{"formula": "an adatom of Si on free-standing monolayer 2H-WSe2", "xc": "dielectric-dependent range-separated hybrid r2SCAN", "remark": "a charge is only barely stable", "stable defect charge q (EF = midgap) [e]": 0.00, "stable charge state, max. [e]": 2, "q_min (stable charge states) [e]": -1}
{"formula": "AlSb", "sg": "F-43m", "case": "interstitial Si, with the pure elements as reservoirs", "xc": "rev-vdW-DF2 with HSE06 band edges", "remark": "a lower state may be missing; not checked against measurements", "E_form (EF at midgap) [eV]": 3.02, "q minimizing the formation energy E_f(q) at EF = Eg/2 above the VBM [e]": 1}
{"formula": "free-standing HfO2 slab (parent phase: polar orthorhombic Pca21, orientation: (111), cation layers: 2)", "case": "polar axis c, in-plane lattice relaxed, with areas as cut, bare, faces named by its polarization as cut", "xc": "one-shot HSE06 on r2SCAN+rVV10 orbitals and geometries", "remark": "not checked against measurements", "bulk energy of the parent phase with respect to monoclinic P21/c bulk [meV per cation]": 71.9}
{"formula": "bare TiN(100)", "case": "ordered monolayer of the phosphonic acid C12H27O3P (R-PO(OH)2 → RPO3H* + ½ H2, R = dodecyl), 3.74 molecules per nm², 1 per cell", "xc": "rev-vdW-DF2", "number of gauche defects in the chains [per cell]": 0, "mean number of adsorbate–substrate bonds [per molecule]": 2, "mean bond length between adsorbate O and surface Ti [Å]": 2.07}
{"formula": "amorphous InGaZnO4 quenched at 270 K/ps", "case": "In atom (with a share of the trapped electrons; neighbours O at 2.08, 2.14, 2.26, 2.31 and 2.51 Å; nearest metal Zn at 2.89 Å; 1.88 Å from the defect) at an O vacancy (charge 0; the missing O was bonded to 2 In and 2 Zn; nearest metals Zn at 1.5 Å, Zn at 1.9 Å, In at 1.9 Å, In at 2.4 Å and Ga at 3.5 Å)", "xc": "LAK on r2SCAN geometries", "remark": "such values missed their lab check, which had only other elements; a learned potential made the glass", "quadrupole coupling constant C_Q of ¹¹⁵In [MHz]": 310, "ηQ": 0.69}
{"formula": "CH3CH2CH2 adsorbed on Mo(111)", "xc": "rev-vdW-DF2", "d(C_ads–Mo_surf), shortest [Å]": 2.24, "C–C bond distance in the adsorbate [Å]": 1.53}
{"formula": "AlH2I* → AlH2* + I* on Al/Ni-terminated NiAl(110)", "xc": "optB88-vdW//rev-vdW-DF2", "remark": "this method puts whole depositions too far uphill", "reaction energy relative to isolated adsorbed species, without coadsorbate interactions [eV]": -0.02}
{"formula": "clean Si(100)-p(2×2) with buckled dimers", "case": "B atom (bonded to 3 H, and to 2 Si of the surface) of intact adsorbed BH3, coverage 0.85 per nm²", "xc": "r2SCAN ΔSCF on r2SCAN+rVV10 geometries", "remark": "not checked against measurements; partly dissociated, with a bond stretched by over 18%", "shift in B 1s core ionisation energy relative to boron attached to 3 H in BH3 gas [eV]": -4.34, "B 1s binding-energy shift excluding final-state relaxation, relative to B coordinated to 3 H in gaseous BH3 [eV]": -0.15, "electronic relaxation part of the boron 1s XPS shift, referenced to B attached to 3 H in BH3 vapour [eV]": -4.19}
{"formula": "monoclinic Al7BN8", "sg": "No. 8", "case": "aluminum-site antimony, an ordered alloy, on the 4b site with 4 N neighbours at a mean 1.90 Å", "xc": "r2SCAN with HSE06 band edges", "remark": "a charge may not be stable; the carriers may be the host's own; the host's gap may be too narrow", "transition level ε(2-/3-) measured from the VBM [eV]": 5.07, "transition level ε(2-/3-) measured down from the CBM [eV]": 0.02}
{"formula": "F_O in amorphous In-Ga-Zn-O (In:Ga:Zn = 2:1:1)", "case": "charge -1, as a fluoride ion, with two electrons trapped near it, with F bonded to Zn at 2.10 Å, In at 2.33 Å, Zn at 2.50 Å", "xc": "r²SCAN", "remark": "a learned potential made the glass; in a larger cell the conduction band may take its electrons", "harmonic wavenumber of the highest localised defect vibration (host immobilised) [cm^-1]": 264, "net charge on that F (Bader partitioning) [e]": -0.82}
{"formula": "supported Al_3 cluster on a single layer of WS2", "case": "unreacted with the surface", "xc": "PBEsol", "remark": "the same calculation in r2SCAN+rVV10 missed its lab check", "energy of the heaped or upright form less the flat-lying form [eV]": 0.20}
{"formula": "SiO2(101) (α-cristobalite, single SiOH: 4.9 nm⁻²)", "case": "O atom (in C4H10AlO4; bonded to 2 O) of the adsorbed product of the step O-AlMe(OiPr)* + O3 → O-Al(OiPr)(CH2-OOOH)* (earlier: AlMe2(OiPr) monomer binds at O-H and loses Me as CH4), coverage 0.61 per nm²", "xc": "r2SCAN+rVV10", "remark": "the product may have lower forms", "minimum bond distance r_min(O–O) [Å]": 1.39, "largest bonded O–O distance [Å]": 1.49, "height h above the top non-H atom of the adsorbate-free slab [Å]": 2.4}